Relaxed structures from a DFT study of interstitial N at the 90° Shockley partial in C (Fd-3m)

They can include metastable forms and reference structures, such as a clean host or a free molecule. Learned potentials proposed many of the starting structures, and made any amorphous part.

The defect in the dipole's cell (C576N, charge -3), relaxed in r2SCAN:
577
Lattice="12.3639 -12.4029 0.0097 13.8274 12.4029 -0.0127 0 0 10.0687" pbc="T T T"
C 12.928 -10.567 0.014
C 14.34 -10.038 0.017
C 14.278 -8.495 0.012
C 11.368 -7.984 0.006
C 15.7 -7.966 0.01
C 11.338 -6.434 0.007
C 15.681 -6.443 0.01
C 12.792 -5.923 0.01
C 17.119 -5.939 0.004
C 12.806 -4.379 0.011
C 17.125 -4.428 0.011
C 14.268 -3.877 0.013
C 18.565 -3.946 0.018
C 9.886 -3.841 0.005
C 18.578 -2.445 0.022
C 22.785 -2.367 0.011
C 9.949 -2.289 0.01
C 14.333 -2.334 0.015
C 19.975 -1.892 0.022
C 2.36 -1.815 0.015
C 11.461 -1.787 0.011
C 15.8 -1.845 0.016
C 15.956 -0.295 0.02
C 24.054 -0.266 -0.002
C 2.198 -0.247 0.033
C 11.628 -0.24 0.022
C 17.502 0.157 0.009
C 0.709 0.267 0.017
C 4.986 0.314 0.048
C 13.108 0.263 0.013
C 17.721 1.706 0.009
C 13.266 1.81 0.012
C 4.84 1.889 0.008
C 9.009 1.928 0.019
C 14.756 2.312 0.01
C 10.443 2.38 0.009
C 10.495 3.906 0.007
C 14.832 3.858 0.006
C 11.943 4.403 0.005
C 16.318 4.356 0.004
C 11.958 5.936 0.004
C 16.329 5.917 0
C 7.637 5.951 -0.001
C 13.404 6.447 0.001
C 17.796 6.436 -0.003
C 9.075 6.453 0.011
C 9.058 7.973 0.019
C 13.38 7.99 0
C 17.772 8.005 -0.006
C 10.479 8.497 0.006
C 14.821 8.508 -0.002
C 14.753 10.055 -0.002
C 11.829 10.566 -0.002
C 8.783 0.443 0.174
C 7.285 0.453 0.84
C 20.383 0.255 1.066
C 6.955 1.941 1.14
C 7.654 -3.817 1.232
C 7.671 -2.241 1.203
C 20.19 1.787 1.191
C 21.624 2.34 1.233
C 8.338 2.473 1.249
C 21.548 3.877 1.246
C 5.485 4.455 1.233
C 10.758 -10.574 1.265
C 12.181 -10.046 1.27
C 12.111 -8.501 1.268
C 16.427 -8.473 1.263
C 9.172 -7.988 1.261
C 13.544 -7.982 1.27
C 9.14 -6.432 1.26
C 13.518 -6.443 1.269
C 17.838 -6.443 1.258
C 19.283 -5.954 1.267
C 6.181 -5.942 1.261
C 10.603 -5.914 1.266
C 14.959 -5.934 1.27
C 19.275 -4.452 1.278
C 6.17 -4.354 1.255
C 10.61 -4.361 1.268
C 14.97 -4.405 1.272
C 12.089 -3.858 1.271
C 16.414 -3.918 1.273
C 20.693 -3.917 1.298
C 16.461 -2.395 1.279
C 20.655 -2.376 1.326
C 3.131 -2.323 1.273
C 12.153 -2.313 1.274
C 17.896 -1.952 1.289
C 22.047 -1.851 1.279
C 4.592 -1.765 1.281
C 13.637 -1.811 1.274
C 9.253 -1.742 1.251
C 18.032 -0.439 1.33
C 13.776 -0.264 1.274
C 21.885 -0.295 1.257
C 4.441 -0.202 1.343
C 9.524 -0.19 1.312
C 15.259 0.231 1.269
C 2.896 0.291 1.304
C 10.974 0.288 1.288
C 24.742 0.259 1.253
C 11.115 1.836 1.273
C 15.453 1.777 1.266
C 2.718 1.853 1.269
C 12.577 2.337 1.27
C 16.996 2.257 1.262
C 4.106 2.4 1.261
C 17.05 3.819 1.259
C 12.649 3.878 1.265
C 8.354 3.96 1.258
C 18.548 4.319 1.255
C 9.792 4.431 1.262
C 14.116 4.383 1.262
C 9.799 5.946 1.264
C 14.133 5.928 1.259
C 18.543 5.911 1.254
C 15.594 6.44 1.257
C 11.235 6.453 1.261
C 11.213 7.985 1.259
C 15.569 7.994 1.256
C 12.641 8.504 1.256
C 17.024 8.524 1.255
C 12.577 10.047 1.253
C 13.996 10.573 1.254
C 13.854 12.143 1.253
N 19.307 -0.074 1.85
C 7.382 -0.163 2.32
C 6.214 2.467 2.437
C 12.932 -10.566 2.531
C 14.342 -10.036 2.534
C 9.922 -8.509 2.524
C 14.278 -8.496 2.53
C 11.367 -7.986 2.527
C 15.7 -7.973 2.527
C 6.924 -6.462 2.52
C 15.679 -6.451 2.528
C 11.337 -6.436 2.526
C 17.114 -5.951 2.524
C 8.392 -5.917 2.517
C 12.791 -5.926 2.528
C 12.803 -4.383 2.53
C 17.116 -4.447 2.533
C 8.39 -4.341 2.51
C 18.554 -3.986 2.541
C 14.263 -3.882 2.531
C 5.432 -3.824 2.519
C 9.88 -3.835 2.526
C 22.798 -2.378 2.522
C 9.932 -2.28 2.533
C 14.323 -2.341 2.533
C 5.392 -2.227 2.513
C 15.779 -1.858 2.536
C 2.353 -1.817 2.527
C 11.453 -1.784 2.537
C 7.02 -1.702 2.45
C 15.898 -0.308 2.536
C 24.065 -0.27 2.505
C 2.193 -0.247 2.538
C 17.34 0.134 2.536
C 22.575 0.238 2.489
C 0.716 0.266 2.522
C 13.101 0.262 2.543
C 17.678 1.696 2.522
C 13.265 1.811 2.529
C 22.384 1.804 2.505
C 4.816 1.939 2.527
C 8.979 1.878 2.519
C 19.343 2.174 2.507
C 14.755 2.313 2.523
C 23.823 2.344 2.512
C 10.429 2.359 2.526
C 19.299 3.789 2.516
C 10.488 3.896 2.521
C 14.832 3.859 2.519
C 6.207 3.963 2.474
C 11.94 4.396 2.521
C 16.319 4.357 2.515
C 20.776 4.36 2.509
C 7.638 4.453 2.51
C 11.956 5.932 2.518
C 16.332 5.92 2.513
C 7.638 5.954 2.52
C 9.078 6.449 2.522
C 13.404 6.444 2.516
C 17.803 6.44 2.51
C 9.065 7.963 2.532
C 13.38 7.987 2.514
C 17.782 8.019 2.51
C 10.486 8.489 2.516
C 14.82 8.506 2.513
C 14.751 10.053 2.512
C 11.839 10.562 2.509
C 18.551 -2.517 2.567
C 11.617 -0.24 2.554
C 8.831 0.318 2.554
C 19.93 -1.986 2.705
C 5.038 0.442 2.699
C 19.529 -0.556 3.114
C 6.531 0.448 3.378
C 18.061 -0.499 3.709
C 21.953 -0.315 3.735
C 6.859 1.93 3.672
C 10.759 -10.58 3.784
C 12.182 -10.049 3.789
C 12.111 -8.503 3.787
C 16.426 -8.469 3.791
C 9.164 -8.003 3.782
C 13.544 -7.984 3.789
C 9.134 -6.44 3.779
C 13.517 -6.445 3.788
C 17.84 -6.447 3.779
C 19.283 -5.959 3.792
C 6.179 -5.943 3.777
C 10.6 -5.92 3.784
C 14.958 -5.936 3.788
C 19.283 -4.463 3.803
C 6.169 -4.357 3.775
C 10.609 -4.365 3.785
C 14.968 -4.408 3.792
C 20.724 -3.976 3.821
C 12.088 -3.861 3.788
C 16.41 -3.923 3.793
C 7.651 -3.819 3.767
C 16.445 -2.407 3.802
C 3.122 -2.333 3.779
C 12.155 -2.316 3.792
C 7.665 -2.235 3.752
C 17.865 -1.978 3.803
C 22.083 -1.893 3.778
C 4.561 -1.766 3.777
C 13.638 -1.811 3.793
C 9.214 -1.742 3.812
C 13.78 -0.263 3.798
C 4.294 -0.195 3.84
C 15.255 0.233 3.79
C 2.847 0.284 3.807
C 10.925 0.296 3.823
C 24.757 0.253 3.763
C 20.147 1.707 3.811
C 11.106 1.837 3.791
C 15.447 1.782 3.781
C 2.714 1.857 3.787
C 12.576 2.337 3.785
C 16.978 2.271 3.769
C 21.602 2.297 3.776
C 4.106 2.415 3.788
C 8.303 2.392 3.76
C 17.042 3.828 3.77
C 8.337 3.922 3.768
C 12.649 3.878 3.78
C 21.532 3.852 3.771
C 18.539 4.328 3.767
C 5.487 4.449 3.755
C 9.784 4.411 3.776
C 14.116 4.383 3.778
C 9.796 5.931 3.779
C 14.133 5.927 3.775
C 18.539 5.914 3.767
C 11.237 6.441 3.774
C 15.593 6.438 3.772
C 11.219 7.97 3.772
C 15.568 7.991 3.77
C 12.646 8.497 3.771
C 17.019 8.519 3.768
C 12.587 10.04 3.767
C 14.004 10.57 3.77
C 13.87 12.141 3.767
C 20.71 -2.487 3.858
C 9.372 -0.197 3.861
C 20.492 0.164 3.973
C 6.436 -0.181 4.832
C 9.914 -8.52 5.042
C 14.28 -8.494 5.048
C 11.363 -7.99 5.045
C 15.702 -7.965 5.046
C 6.918 -6.467 5.037
C 11.334 -6.439 5.044
C 15.683 -6.44 5.047
C 8.388 -5.927 5.033
C 12.79 -5.926 5.046
C 17.124 -5.937 5.042
C 8.392 -4.353 5.026
C 12.803 -4.381 5.048
C 5.402 -3.852 5.034
C 14.266 -3.878 5.05
C 9.884 -3.843 5.041
C 22.822 -2.417 5.032
C 5.345 -2.296 5.026
C 9.948 -2.291 5.046
C 2.362 -1.816 5.049
C 11.459 -1.788 5.048
C 6.798 -1.728 4.963
C 15.957 -0.298 5.028
C 24.09 -0.284 5.014
C 17.491 0.169 5
C 22.638 0.19 4.981
C 17.691 1.723 5.006
C 13.264 1.811 5.045
C 22.379 1.764 5.029
C 4.84 1.888 5.043
C 19.262 2.221 5.029
C 14.755 2.315 5.04
C 23.817 2.332 5.033
C 6.216 2.445 4.97
C 10.444 2.379 5.043
C 19.271 3.804 5.025
C 10.496 3.905 5.04
C 14.831 3.86 5.037
C 6.203 3.95 5.004
C 20.758 4.349 5.025
C 7.638 4.439 5.026
C 11.944 4.401 5.038
C 16.315 4.358 5.032
C 7.64 5.94 5.035
C 11.96 5.933 5.036
C 16.328 5.917 5.031
C 9.085 6.428 5.044
C 13.406 6.444 5.034
C 17.795 6.436 5.028
C 13.383 7.985 5.032
C 17.772 8.005 5.026
C 10.499 8.464 5.03
C 14.823 8.506 5.031
C 14.757 10.052 5.032
C 11.853 10.546 5.023
C 12.933 -10.567 5.051
C 14.342 -10.038 5.053
C 17.133 -4.421 5.05
C 18.582 -3.941 5.061
C 18.61 -2.418 5.074
C 14.328 -2.334 5.053
C 20.066 -1.954 5.133
C 15.792 -1.845 5.051
C 2.202 -0.248 5.069
C 11.626 -0.24 5.059
C 0.718 0.265 5.053
C 4.986 0.314 5.082
C 13.105 0.264 5.05
C 9.01 1.927 5.054
C 9.077 7.929 5.054
C 8.783 0.443 5.21
C 20.405 -0.458 5.374
C 7.285 0.452 5.875
C 21.898 -0.445 6.122
C 7.671 -2.242 6.238
C 6.956 1.939 6.175
C 10.759 -10.583 6.298
C 12.182 -10.05 6.304
C 12.111 -8.503 6.303
C 16.428 -8.474 6.298
C 9.149 -8.024 6.296
C 13.545 -7.982 6.305
C 9.125 -6.449 6.294
C 13.52 -6.44 6.304
C 17.84 -6.445 6.293
C 19.283 -5.962 6.303
C 6.176 -5.942 6.295
C 10.596 -5.925 6.301
C 14.964 -5.927 6.305
C 19.284 -4.464 6.314
C 6.168 -4.354 6.289
C 10.606 -4.366 6.302
C 14.978 -4.394 6.307
C 20.72 -3.983 6.332
C 12.087 -3.86 6.306
C 16.429 -3.898 6.307
C 7.653 -3.818 6.266
C 16.484 -2.361 6.309
C 3.131 -2.324 6.308
C 12.153 -2.313 6.31
C 17.936 -1.886 6.314
C 22.11 -1.942 6.288
C 4.592 -1.765 6.316
C 13.639 -1.808 6.309
C 9.251 -1.742 6.286
C 13.787 -0.261 6.306
C 18.076 -0.33 6.282
C 9.525 -0.189 6.348
C 15.281 0.239 6.297
C 24.747 0.248 6.281
C 2.896 0.29 6.34
C 10.975 0.288 6.324
C 19.906 1.693 6.316
C 11.116 1.838 6.308
C 15.455 1.782 6.296
C 2.719 1.853 6.304
C 21.545 2.219 6.282
C 12.579 2.338 6.305
C 16.984 2.268 6.292
C 4.107 2.4 6.296
C 8.338 2.471 6.285
C 17.041 3.827 6.29
C 21.497 3.818 6.281
C 12.65 3.878 6.3
C 8.355 3.956 6.295
C 18.532 4.335 6.29
C 9.795 4.425 6.299
C 14.116 4.383 6.297
C 5.485 4.454 6.269
C 9.805 5.934 6.302
C 14.133 5.928 6.295
C 18.537 5.917 6.286
C 11.24 6.445 6.298
C 15.594 6.439 6.292
C 11.222 7.972 6.296
C 15.569 7.993 6.291
C 12.648 8.497 6.292
C 17.023 8.524 6.289
C 12.587 10.037 6.287
C 14.001 10.568 6.289
C 13.858 12.139 6.289
C 20.716 -2.498 6.358
C 4.441 -0.203 6.378
C 19.555 0.149 6.392
C 7.382 -0.163 7.354
C 8.387 -5.922 7.548
C 8.389 -4.343 7.542
C 5.392 -2.227 7.548
C 7.019 -1.702 7.484
C 24.043 -0.283 7.516
C 22.53 0.206 7.482
C 22.359 1.769 7.517
C 23.809 2.329 7.533
C 6.214 2.466 7.472
C 6.208 3.962 7.509
C 20.758 4.352 7.541
C 7.639 4.451 7.545
C 17.8 6.444 7.546
C 17.781 8.021 7.545
C 14.75 10.052 7.549
C 11.843 10.554 7.543
C 12.931 -10.567 7.564
C 14.342 -10.036 7.568
C 9.912 -8.522 7.552
C 14.279 -8.495 7.563
C 11.363 -7.991 7.557
C 15.702 -7.971 7.561
C 6.918 -6.466 7.55
C 11.335 -6.44 7.558
C 15.683 -6.445 7.561
C 12.792 -5.925 7.561
C 17.119 -5.941 7.556
C 12.806 -4.38 7.563
C 17.126 -4.429 7.563
C 18.564 -3.956 7.565
C 14.27 -3.874 7.564
C 5.431 -3.824 7.553
C 9.879 -3.836 7.56
C 18.584 -2.462 7.571
C 22.813 -2.394 7.562
C 9.932 -2.28 7.567
C 14.336 -2.331 7.565
C 19.986 -1.95 7.606
C 2.352 -1.818 7.563
C 11.454 -1.784 7.571
C 15.802 -1.835 7.565
C 15.946 -0.284 7.561
C 2.191 -0.248 7.575
C 11.622 -0.24 7.587
C 17.426 0.179 7.56
C 0.71 0.265 7.559
C 8.832 0.318 7.589
C 13.113 0.264 7.576
C 17.673 1.728 7.574
C 13.27 1.811 7.565
C 4.816 1.938 7.562
C 8.98 1.878 7.554
C 19.26 2.236 7.569
C 14.76 2.312 7.561
C 10.43 2.359 7.563
C 19.268 3.811 7.556
C 10.489 3.895 7.559
C 14.833 3.859 7.556
C 11.941 4.397 7.559
C 16.317 4.357 7.553
C 11.957 5.932 7.557
C 16.33 5.92 7.55
C 7.639 5.95 7.556
C 9.083 6.438 7.564
C 13.404 6.444 7.554
C 9.073 7.942 7.573
C 13.38 7.986 7.552
C 10.493 8.478 7.559
C 14.819 8.505 7.55
C 19.826 -0.476 7.672
C 5.038 0.441 7.734
C 6.531 0.448 8.413
C 6.859 1.93 8.707
C 10.751 -10.579 8.81
C 12.178 -10.051 8.818
C 12.109 -8.503 8.818
C 16.426 -8.468 8.824
C 9.164 -8 8.808
C 13.544 -7.983 8.82
C 9.135 -6.439 8.808
C 13.519 -6.442 8.82
C 17.84 -6.443 8.811
C 19.282 -5.95 8.821
C 6.178 -5.94 8.81
C 10.601 -5.918 8.815
C 14.961 -5.931 8.82
C 6.169 -4.356 8.808
C 10.61 -4.364 8.817
C 14.975 -4.4 8.822
C 19.278 -4.449 8.828
C 12.091 -3.859 8.82
C 16.42 -3.908 8.822
C 20.711 -3.946 8.838
C 7.651 -3.818 8.8
C 16.471 -2.381 8.824
C 20.687 -2.442 8.848
C 3.121 -2.332 8.815
C 12.159 -2.314 8.824
C 7.665 -2.235 8.785
C 17.91 -1.923 8.823
C 22.067 -1.868 8.812
C 4.56 -1.766 8.812
C 13.647 -1.808 8.824
C 9.214 -1.742 8.845
C 18.083 -0.442 8.789
C 13.796 -0.261 8.829
C 21.937 -0.295 8.768
C 15.283 0.239 8.827
C 20.477 0.177 8.75
C 2.846 0.285 8.841
C 24.721 0.256 8.797
C 20.14 1.729 8.781
C 11.107 1.836 8.826
C 15.455 1.782 8.826
C 2.713 1.857 8.821
C 12.578 2.336 8.821
C 16.986 2.269 8.826
C 21.597 2.306 8.785
C 4.106 2.416 8.822
C 8.303 2.393 8.795
C 17.043 3.828 8.817
C 8.337 3.923 8.804
C 12.65 3.878 8.817
C 21.533 3.859 8.793
C 18.536 4.342 8.809
C 9.783 4.413 8.816
C 14.116 4.382 8.815
C 5.487 4.452 8.788
C 9.794 5.935 8.82
C 14.133 5.927 8.812
C 18.538 5.92 8.805
C 11.234 6.446 8.817
C 15.593 6.438 8.81
C 11.213 7.979 8.817
C 15.567 7.991 8.807
C 12.641 8.503 8.811
C 17.019 8.52 8.805
C 12.578 10.048 8.808
C 13.997 10.572 8.808
C 13.853 12.141 8.803
C 4.293 -0.195 8.875
C 9.373 -0.197 8.894
C 10.928 0.297 8.857
C 19.936 -0.399 9.931
C 6.436 -0.181 9.867
C 6.798 -1.728 9.997
C 22.395 1.811 10.049
C 19.337 2.22 10.045
C 6.215 2.447 10.003
C 6.203 3.954 10.037
C 9.924 -8.506 10.07
C 6.924 -6.459 10.068
C 8.394 -5.92 10.065
C 8.395 -4.35 10.059
C 5.403 -3.852 10.068
C 5.345 -2.296 10.061
C 22.579 0.243 10.053
C 23.826 2.348 10.054
C 19.291 3.806 10.054
C 7.637 4.445 10.059
C 20.775 4.369 10.055
